DFT-LDA gives tetragonal HfScN2 in #129 (2/2 superlattice) a DOS within ~0.4 eV of E_F of 0.215 states/eV per atom.

DFT (PBE) gives monoclinic ZrTiSiGe in #6 a DOS within ~0.4 eV of E_F of 0.399 states/eV per atom.

PET-MAD-S 1.6 (machine-learned potential) predicts that LiScSeS in P3m1 (2 + 2 superlattice) has an arithmetic mean of the Voigt and Reuss shear moduli of 15.92 GPa, a Young's modulus E in the Hill approximation of 43.58 GPa and a Poisson's ratio (Voigt–Reuss–Hill average) of 0.368.

DFT (PBE) gives Li2TaNbO6 in R3 (1 + 1 superlattice) a direction-averaged hole mass m_h (harmonic mean) of 2.136 m₀.

rSCAN predicts that orthorhombic HfZr3C2N2 in #25 (2/2 superlattice) has a calculated electronic band gap of 0.00 eV.

SevenNet-l3i5 (machine-learned potential) gives cubic SnSiO4 in #216 a ΔE_f of -1.98 eV atom⁻¹.

DFT-LDA predicts that a sheet of MoTe2 (untwisted bilayer, Te facing a hollow of the other layer) (remark: doubtful) has an E_vac − E_CBM of 4.05 eV.

DFT-LDA gives hexagonal HfZrC2 in #187 a calculated electronic band gap of 0.00 eV.

PBE+D3(BJ) gives a sheet of NbOS (bilayer, 180° twist, O on top of S) a DOS within ~0.2 eV of E_F of 1.194 states/eV per atom and an adhesion energy between the two layers of 0.340 J/m².

DFT (PBE) predicts that chalcopyrite-type ZnGeP2 (remark: doubtful) has an average electron effective mass of 0.22 m₀.

PET-OMAD-S (machine-learned potential) gives monoclinic TaNbTiCN2 in #6 (1/1 superlattice) a ΔE_f of -1.03 eV atom⁻¹.

DFT (PBE) gives ScGaAlBP4 in Pm (1 + 1 superlattice) a mean bond length at the Ga site for 4-fold coordination of 2.379 Å and a mean bond length at the Sc site for 4-fold coordination of 2.573 Å.

DFT (PBE) gives hexagonal Co2AgPd in #187 (1/1 superlattice) a ΔE_f of 0.27 eV atom⁻¹.

DFT (PBEsol) gives orthorhombic YMnCo in #74 a ΔE_f of -0.06 eV atom⁻¹.

LAK predicts that cubic SrPt2 in #227 (remark: doubtful) has a DOS within ~0.4 eV of E_F of 0.509 states/eV per atom.

DFT (PBEsol) gives CrFe in Pm-3m (1 + 1 superlattice) a ΔE_f of 0.17 eV atom⁻¹.